Simulation summary

ZrNb2VN4 (Imm2, No. 44), (1 0 0) face, 7.4 Å thick film
functional: GGA-PBEsol
work function: 3.83 eV

AmCl3 (P63/m), (0001) surface, 8.2 Å film
functional: LDA+U
remark: doubtful: the result may have an error that comes from the set-up or the analysis
highest spin moment of any atom: 5.745 Bohr magnetons

Rh3Ga (Pmmn, No. 59), (1 0 0) face, 8.7 Å thick film
functional: DFT-LDA
DOS near E_F (about ±0.2 eV): 1.178 states/eV per atom

MgAgCuIn (F-43m, No. 216), (1 1 0) face, 4.6 Å thick film
functional: TM
remark: doubtful
DOS near E_F (about ±0.2 eV): 0.377 states/eV per atom

FeInGaO4 (Imma, No. 74)
functional: HSE12s
highest spin moment of any atom: 3.652 Bohr magnetons

Ca6Cu2N4SO (I4/mmm, No. 139)
functional: HISS
theoretical VBM–CBM gap: 0.00 eV

SbN2F5 (Immm, No. 71), C substituting for N (C_N), 1 of 8 replaced
functional: HSE06+D3
remark: doubtful: two programs disagree under rVV10
highest spin moment of any atom: 0.536 Bohr magnetons

AlVO4 (Pnc2, No. 30), neutral vanadium-site vacancy (v_V), 24 atoms/cell
functional: HSE
theoretical largest energy gap near the Fermi level: 1.826 eV
theoretical E_LUMO − E_HOMO: 1.826 eV
total spin magnetic moment of the cell: 5 Bohr magnetons
highest spin moment of any atom: 0.829 Bohr magnetons

ScHfPt4Al2 (P-6m2, No. 187), Ti substituting for Hf (Ti_Hf), 1 of 4 replaced
functional: r²SCAN
energy of substitution: 0.80 eV

KMnO4 (Pnma, No. 62), (0 0 1) face, 11.1 Å thick film
functional: HSE
surface energy σ: 0.11 J/m2

Pd6InSb (P4/mmm, No. 123), neutral Pd-site vacancy (V_Pd) (site 2 of 2), 32 atoms/cell
functional: SCAN+rVV10
DOS near E_F (about ±0.4 eV): 0.434 states/eV per atom

Pd7CuP2 (I4/mmm, No. 139), (1 0 0) face, 5.8 Å thick film
functional: GGA-PBEsol
surface energy σ: 1.45 J/m2

TaMoN (P4/nmm, No. 129), Sn substituting for Ta (Sn_Ta), 1 of 8 replaced
functional: r²SCAN
energy of substitution: 4.66 eV

Mg3BN3 (P63/mmc, No. 194), Mn substituting for Mg (Mn_Mg) (3-fold site), 1 of 24 replaced
functional: HSE
remark: doubtful
theoretical largest energy gap near the Fermi level: 1.230 eV

Ta6Al7 (R-3m, No. 166)
functional: HISS
theoretical VBM–CBM gap: 0.00 eV

BaYPt2P2 (P-3m1), (11-20) surface, 4.1 Å film
functional: WC
remark: doubtful: it includes the strain energy of another functional's geometry
surface energy σ: 1.24 J/m2

Ba8AgAs5 (I-4), neutral Ag-on-As antisite (site 1 of 2), 28-atom cell
functional: vdW-DF-C09
remark: doubtful: the moment doesn't fit the electron count, so bands are partly filled on this k-mesh
total spin magnetic moment of the cell: 0.914 Bohr magnetons
highest spin moment of any atom: 0.077 Bohr magnetons

Ta3Fe8Sn (R3m)
functional: MS-PBEl
net magnetic moment μ: 1.06 μ_B/atom

Rb2NaIrCl6 (I4/m, No. 87)
functional: HSE
theoretical largest energy gap near the Fermi level: 3.273 eV
theoretical E_LUMO − E_HOMO: 3.273 eV

BaPtAuBiSb (P21/m, No. 11), (0 1 0) face, 9.6 Å thick film
functional: HSE
remark: doubtful: it includes the strain energy of another functional's geometry
surface energy σ: 0.57 J/m2

LaAu10Ag2 (P-1, No. 2), Cd substituting for Au (Cd_Au) (site 5 of 6), 1 of 20 replaced
functional: HSE
energy of substitution: -0.38 eV

Na2InRhSe4 (P2/m, No. 10)
functional: HSE
remark: doubtful
direction-averaged hole mass m_h (harmonic mean): 0.662 m0

WAu4 (I4/m, No. 87)
functional: rSCAN
DOS near E_F (about ±0.4 eV): 0.887 states/eV per atom

Na3ScBr6 (P-31c, No. 163), (0001) face, 19.4 Å thick film
functional: HSE
theoretical VBM–CBM gap: 4.57 eV